Within HSE06-D3(BJ)//r2SCAN+rVV10 with a CCSD(T) cluster correction, the etch step (*O)2Si(OH)2 + H2O(g) + H2O(g) → (*O)Si(OH)3 + *OH + H2O(g) (H2O breaking the Si-O back bond, with a second H2O as the proton's relay; once the site has reacted with 1 H2O) on (101) α-cristobalite SiO2 bearing 4.9 NH2 groups per nm² (1.63 nm² supercell) (remark: r2SCAN+rVV10 missed its lab check on barriers; a higher saddle may lie on the way; a lower path may exist; the surface is metastable, as it has a lower form) is found to have a ΔE‡ relative to the adsorbed reactants of 1.22 eV, an energy of the transition state with respect to the infinitely separated reactants of 0.20 eV and a reverse barrier from the adsorbed products of 0.71 eV.

An O atom (neighbours Zn at 1.95 Å (which has 4 O), In at 2.08 Å (5 O), In at 2.13 Å (5 O)) in amorphous InGaZnO4 of low density (5.24 g/cm³) (defect-free, quenched sample 8, 1 eV broadening, energy scale calibrated to ZnO's measured peak) was studied in LAK with a full core hole on r2SCAN geometries (remark: such values missed their lab check; a learned potential made the glass), where its O K-edge XANES onset energy at σ = 0.25 Mb equals 531.31 eV, its normalized first moment of the O K-edge XAS spectrum over 528–548 eV equals 538.18 eV, its location of the 1st of 3 maxima in the O K-edge absorption cross-section equals 533.5 eV, its photon energy of O K-edge absorption peak 2 of 3 equals 536.2 eV and its energy position of peak 3 of 3 in the O K-edge absorption spectrum equals 543.7 eV.

Within DFT (r2SCAN), a V_O–2H complex near the GeO2/Ge(001) interface (depth in a-GeO2 = 0.4 Å, relative to interface 1) (remark: one site in one model; this method missed its lab check) is found to have a length of the Ge-H bond, charge 0 of 1.532 Å, a Ge-H stretch harmonic vibrational frequency in the 0 charge state of 2070 cm-1, an anharmonic Ge-H stretch wavenumber, charge state 0 of 1986 cm-1, a harmonic Ge–²H stretching frequency, charge state 0 of 1474 cm-1 and a Ge-D local vibrational mode (LVM) frequency with anharmonic correction, charge state 0 of 1432 cm-1.

A surface Ta atom (bonded to H and 10 Ta; level with the adsorbate-free surface's top heavy atom; one of 3 alike) beside reacted AsH3 (split into As (on Ta) and 3 × H (on Ta)) on clean Ta(110) (coverage = 0.81/nm2) was studied in r2SCAN ΔSCF on r2SCAN+rVV10 geometries (remark: its lab check passed, but had no case like this; other products may be lower), where its Ta 4f7/2 core-level binding energy (CLBE, Fermi-level reference, aligned to one measured peak) equals 21.85 eV, its Ta 4f7/2 binding energy shift relative to the substrate peak equals 0.29 eV, its Ta 4f7/2 initial-state shift vs. the substrate line equals 0.39 eV and its core-hole screening contribution to the Ta 4f7/2 BE shift relative to the substrate signal equals -0.10 eV.